DFT results

According to r2SCAN+rVV10, the reaction MoO2Cl2 → MoO2Cl* + Cl* at a full inhibitor layer of butylphosphonic acid (bound by BuPO3H2 → PC4H10O3* + ½ H2; 4.8 per nm²), less one molecule per cell, on clean Pt(111) (1.67 nm² cell) (remark: an unconfirmed saddle; the reference layer relaxed to a lower form) has a Bader atomic charge of the Pt atom taking part in the reaction, at the transition state of 0.09 e, a Bader atomic charge of the Mo atom taking part in the reaction, at the transition state of 2.56 e and a Bader atomic charge of the Cl atom taking part in the reaction, at the transition state of -0.55 e.